At the PBE0@PBE level, PbSrSn2O6 in P4/mmm shows a calculated band-gap energy of 3.93 eV. At the LDA level, CrFe2Ni in P4mm shows a calculated band-gap energy of 0.00 eV.